First-principles data

ordered Sr0.25Ca0.75S [P4/mmm], -1.5% uniaxial strain along [110]; r2SCAN; mean transverse strain 0.222 %
AgCuMgSnTe4 [I-4], -1% uniaxial strain along [001]; r2SCAN; mean transverse strain 0.391 %
ordered Mg0.2Cd0.8O [I-4], -1.5% uniaxial strain along [001]; HSE06; mean transverse strain 0.675 %
AlBN2 [R3m], +1.5% uniaxial strain along [0001]; r2SCAN; mean transverse strain -0.203 %
Cd8S6SeTe [R3m], +2% uniaxial strain along [0001]; r2SCAN; mean transverse strain -0.604 %
In3Al2Sb2As3 [R3m], +2% uniaxial strain along [1-100]; r2SCAN; mean transverse strain -0.509 %
ordered AlAs0.5Sb0.5 [R3m], -1% uniaxial strain along [11-20]; r2SCAN; mean transverse strain 0.237 %
HfTi4S4Se6 [P3m1], -2.4% uniaxial strain along [1-100]; r2SCAN+D3(BJ); mean transverse strain 0.503 %
Zn2SiGeSe6 [R3], -0.75% uniaxial strain along [0001]; r2SCAN+D3(BJ); mean transverse strain 0.048 %
Ga6Se5S [P3m1], +0.8% uniaxial strain along [1-100]; r2SCAN+D3(BJ); mean transverse strain -0.195 %
Cu2ZnSnS4 [I-4], -1.5% uniaxial strain along [001]; r2SCAN; mean transverse strain 0.583 %
hexagonal-diamond Ge, +1% uniaxial strain along [1-100]; r2SCAN; mean transverse strain -0.164 %
delafossite CuAlO2 [R-3m], -2% uniaxial strain along [0001]; r2SCAN; mean transverse strain 0.499 %
MgMoN2 [P63/mmc], +2% uniaxial strain along [0001]; r2SCAN; mean transverse strain -0.217 %
ordered Sn0.5Ge0.5 [P-6m2], -0.75% uniaxial strain along [0001]; r2SCAN; mean transverse strain 0.118 %
SrAuIn2Ge [I4mm], +1% uniaxial strain along [110]; r2SCAN; mean transverse strain -0.258 %
Mg3BN3 [P4/mmm], -2.4% uniaxial strain along [110]; r2SCAN; mean transverse strain 0.777 %
YSi2 [P6/mmm], -0.8% uniaxial strain along [0001]; r2SCAN; mean transverse strain 0.158 %
YSc2InN4 [I4/mmm], +1% uniaxial strain along [110]; r2SCAN; mean transverse strain -0.215 %
Ga2AlAsSb2 [I-4m2], -1% uniaxial strain along [110]; PBEsol; mean transverse strain 0.251 %
GeBiTe3 [R-3], +4.5% uniaxial strain along [1-100]; r2SCAN+D3(BJ); mean transverse strain -1.509 %
NiCu2 [P-3m1], +1.5% uniaxial strain along [11-20]; r2SCAN; mean transverse strain -0.463 %
CdI2-type SiS2 [P-3m1], +0.75% uniaxial strain along [11-20]; r2SCAN+D3(BJ); mean transverse strain -0.114 %
wurtzite CdSe [P63mc], +2% uniaxial strain along [1-100]; r2SCAN; mean transverse strain -0.721 %